orthorhombic GdPdSn (No. 62); DFT-r2SCAN; reaction energy for loss of gadolinium as a solid 1.81 eV/atom